DFT results

compound; space group; case; functional; result
Sc2Si4O11; #2; -0.8% uniaxial deformation along [100]; DSH; theoretical minimum direct energy gap 8.410 eV
Ca2In6Cd; #164; -; PBEsol; "ρ_calc 6.299 g/cm3; mean nearest-neighbor separation 3.014 Å; unit-cell parameter a 6.402 Å; c lattice constant 6.546 Å; average of the 18 shortest interatomic distances from the Ca site 3.697 Å"
AgCuIn; #187; -; WC; electronic DOS in a window of about ±0.4 eV centered on the Fermi energy 0.245 states/eV per atom
Ru2As2TeSe; P-1; at 2 GPa; HSE06; theoretical minimum direct energy gap 1.666 eV
Nb2SSeTe2; #156; biaxial ε_∥ = -0.5%, (0001) plane; r²SCAN+rVV10; out-of-plane strain normal to (0001) 0.192 %
YCu4Al2; I4/mmm; -; GAM; theoretical electronic band gap 0.00 eV
MnFeCo3Ni3; #99; -; MEAM (force field); "Hill shear modulus 79.20 GPa; VRH Young's modulus 208.6 GPa; C11 266.1 GPa; C12 151.2 GPa; C13 150.3 GPa; C33 272.8 GPa"
In2NiAu3Sn3; #156; -; PET-OMat-S (machine-learned potential); V/N 23.5 Å^3/atom
Ba3GeAlSn2; #44; -; PBEsol; lowest zone-centre optic mode frequency (negative when imaginary) 42.44 cm^-1
BaRuAs; P4/nmm; -; HSE06+D3(BJ); bulk modulus B_0 36 GPa
AuSn4; #88; -; SCAN; electronic DOS in a window of about ±0.2 eV centered on the Fermi energy 0.477 states/eV per atom
NaScAg2Cl6; #146; pressurized to 6 GPa; HSE06; V/N 21.3 Å^3/atom